Calculated properties

[r²SCAN] EuGa2 (space group #74): ρ_calc = 7.37 g cm⁻³, energy relative to competing phases = 7 meV per atom, cohesive energy per atom = 3.25 eV per atom, N(EF) = 0.50 per eV per atom
[r²SCAN] BaLaCu4O8 (space group #65): ρ_calc = 5.45 g cm⁻³, energy relative to competing phases = 44 meV per atom, cohesive energy per atom = 4.77 eV per atom, N(EF) = 0.34 per eV per atom
[r²SCAN+rVV10] Gd(NO3)(OH)2 (space group P21): ρ_calc = 4.77 g cm⁻³, energy relative to competing phases = -48 meV per atom, cohesive energy per atom = 4.77 eV per atom
[PBE] NaCoPO4 (space group #39): ρ_calc = 2.95 g cm⁻³, energy relative to competing phases = 19 meV per atom, cohesive energy per atom = 4.97 eV per atom
[r²SCAN] Mg2Be3Si (space group #194): ρ_calc = 2.25 g cm⁻³, energy relative to competing phases = 231 meV per atom, cohesive energy per atom = 3.12 eV per atom, N(EF) = 0.28 per eV per atom
[r²SCAN+rVV10] TlLuMg3S5 (space group #11): ρ_calc = 5.00 g cm⁻³, energy relative to competing phases = 33 meV per atom, cohesive energy per atom = 4.44 eV per atom
[r²SCAN] K2HfCl6 (space group P321): ρ_calc = 2.57 g cm⁻³, energy relative to competing phases = 29 meV per atom, cohesive energy per atom = 4.00 eV per atom
[r²SCAN] Ni4O5 (space group #164): ρ_calc = 5.70 g cm⁻³, energy relative to competing phases = 147 meV per atom, cohesive energy per atom = 4.63 eV per atom, N(EF) = 0.36 per eV per atom
[r²SCAN+rVV10] RbNi3O4 (space group P4/mmm): ρ_calc = 4.40 g cm⁻³, energy relative to competing phases = 190 meV per atom, cohesive energy per atom = 4.46 eV per atom
[r²SCAN] spinel Y2CdS4: ρ_calc = 3.90 g cm⁻³, energy relative to competing phases = -2 meV per atom, cohesive energy per atom = 4.97 eV per atom [measured: density = 3.94 g/cm³ (spinel, X-ray density)]
[r²SCAN] Ta2VO6(AsO4) (space group #8): ρ_calc = 4.78 g cm⁻³, cohesive energy per atom = 6.23 eV per atom
[r²SCAN] V2GaB2 (space group Pmmn): ρ_calc = 6.33 g cm⁻³, energy relative to competing phases = 112 meV per atom, cohesive energy per atom = 5.53 eV per atom, N(EF) = 0.41 per eV per atom
[r²SCAN+U] Mn2TcO4 (space group #74): ρ_calc = 5.37 g cm⁻³
[r²SCAN+rVV10] Na2SnO3 (space group #15): ρ_calc = 4.96 g cm⁻³, energy relative to competing phases = -118 meV per atom, cohesive energy per atom = 4.36 eV per atom
[r²SCAN] K2SnTe5 (space group #140): ρ_calc = 4.84 g cm⁻³, energy relative to competing phases = -16 meV per atom, cohesive energy per atom = 2.69 eV per atom [measured: density = 5.02 g/cm³ (tetragonal, X-ray density)]
[r²SCAN] Li8Sb2O8(O2) (space group #7): ρ_calc = 4.16 g cm⁻³, energy relative to competing phases = 20 meV per atom, cohesive energy per atom = 4.22 eV per atom
[r²SCAN] Y2Rh5B2 (space group #55): ρ_calc = 8.64 g cm⁻³, energy relative to competing phases = 12 meV per atom, cohesive energy per atom = 6.12 eV per atom, N(EF) = 0.32 per eV per atom
[r²SCAN+U] Na5Fe3O8 (space group #2): ρ_calc = 3.94 g cm⁻³
[PBE] Na2PtC2 (space group P-3m1): ρ_calc = 4.68 g cm⁻³, energy relative to competing phases = 47 meV per atom, cohesive energy per atom = 4.75 eV per atom
[PBE] PdAsS (space group #198): ρ_calc = 6.49 g cm⁻³, energy relative to competing phases = -52 meV per atom, cohesive energy per atom = 3.61 eV per atom, N(EF) = 0.52 per eV per atom
[r²SCAN] Ta2N3 (space group #63): ρ_calc = 12.83 g cm⁻³, energy relative to competing phases = 97 meV per atom, cohesive energy per atom = 7.25 eV per atom, N(EF) = 0.17 per eV per atom
[r²SCAN] CsAuO2 (space group Immm): ρ_calc = 6.08 g cm⁻³, energy relative to competing phases = 5 meV per atom, cohesive energy per atom = 3.34 eV per atom
[r²SCAN] Cu2GeS3 (space group #36): ρ_calc = 4.48 g cm⁻³, energy relative to competing phases = 16 meV per atom, cohesive energy per atom = 3.82 eV per atom [measured: Cu2GeS3 (α, tetragonal): density = 4.43 g/cm³ (calculated from X-ray cell)]
[PBE] Gd2Pt11 (space group #191): ρ_calc = 17.67 g cm⁻³, energy relative to competing phases = 17 meV per atom, cohesive energy per atom = 5.87 eV per atom, N(EF) = 0.73 per eV per atom
[r²SCAN] Mn3AlC (space group #221), spin-restricted: ρ_calc = 6.43 g cm⁻³, cohesive energy per atom = 4.01 eV per atom, N(EF) = 1.82 per eV per atom
[r²SCAN] TbMnC2 (space group #38): ρ_calc = 7.69 g cm⁻³, energy relative to competing phases = -20 meV per atom, N(EF) = 0.30 per eV per atom
[r²SCAN+rVV10] Cu2HfBr6 (space group #148): ρ_calc = 5.50 g cm⁻³, energy relative to competing phases = 34 meV per atom, cohesive energy per atom = 3.64 eV per atom
[r²SCAN+U] Al3VO6 (space group R32): ρ_calc = 4.24 g cm⁻³
[r²SCAN+U] LuYO3 (space group R-3): ρ_calc = 7.36 g cm⁻³, energy relative to competing phases = 48 meV per atom
[r²SCAN+U] La2CeTe2Br5 (space group #139): ρ_calc = 5.50 g cm⁻³, energy relative to competing phases = 136 meV per atom
[r²SCAN+U] Ag2WTcO6 (space group #14): ρ_calc = 8.48 g cm⁻³, energy relative to competing phases = 111 meV per atom
[r²SCAN+rVV10] TiOBr (space group #59): ρ_calc = 4.28 g cm⁻³, energy relative to competing phases = 22 meV per atom, cohesive energy per atom = 5.50 eV per atom [measured: density = 4.24 g/cm³ (orthorhombic, X-ray diffraction)]